Calculated properties

* clean TiN(100) versus NH$_2$/NH-terminated amorphous Si$_3$N$_4$ (4.3 and 4.3 nm⁻², respectively), initial uptake of (2,4-dimethylpentadienyl)(ethylcyclopentadienyl)ruthenium after the inhibitor ethanol (100 Pa; a full layer wherever it stays), precursor supplied at 10 Pa: transition-state theory on optB88-vdW//r2SCAN+rVV10 (no better than guessing on published processes) (remark: r2SCAN+rVV10 missed its lab check on sticking probabilities; first steps on ideal surfaces, not a film's selectivity; one patch of a glass that a learned potential made; the slab has a lower form; this approach missed its lab check on selectivity; uptake on Si3N4 is rough; uptake on TiN(100) is rough) log10 of the uptake rate ratio, TiN(100) versus Si$_3$N$_4$, 250 °C -48.6, log10 of the uptake rate ratio, TiN(100) versus Si$_3$N$_4$, 350 °C -41.8